[DFT-r2SCAN] NbKSi3O9 (P-6c2): net magnetic moment = 0.00 μB/atom
[r²SCAN+rVV10] In3SeS2 (Cmcm): net magnetic moment = 0.00 μB/atom
[r²SCAN+rVV10] BaTa3Se6 (P-62m): net magnetic moment = 0.00 μB/atom
[DFT-r2SCAN] A15 AuTa3 (Pm-3n) (remark: the magnetic order is undecided): net magnetic moment = 0.11 μB/atom
[DFT-r2SCAN] V5W4S (Cmcm): net magnetic moment = 0.00 μB/atom
[r²SCAN+rVV10] PoS (P42/mmc): net magnetic moment = 0.00 μB/atom
[DFT-r2SCAN] La6Nd4Ir23 (R-3m) (remark: 4f moments left out): net magnetic moment = 0.00 μB/atom
[DFT-r2SCAN] Sn2Pd3Rh5 (R-3m) (remark: the magnetic order is undecided): net magnetic moment = 0.06 μB/atom
[DFT-PBEsol] PdThSiO (P4/nmm): net magnetic moment = 0.00 μB/atom
[DFT-r2SCAN] RbBe2Al7V2O18 (R-3m): net magnetic moment = 0.00 μB/atom
[DFT-r2SCAN] Zr5ScC6 (C2/m): net magnetic moment = 0.00 μB/atom
[DFT-r2SCAN] Pd2CaO5 (P-1): net magnetic moment = 0.00 μB/atom
[DFT-r2SCAN] AlCsGeO4 (Pma2): net magnetic moment = 0.00 μB/atom
[r²SCAN+rVV10] ZnBaS2 (Pnma): net magnetic moment = 0.00 μB/atom
[r²SCAN+rVV10] Ga3AsO6 (R3m): net magnetic moment = 0.00 μB/atom
[r²SCAN+rVV10] AlSc22GdTe12S24 (Pm) (remark: the magnetic order is undecided): net magnetic moment = 0.12 μB/atom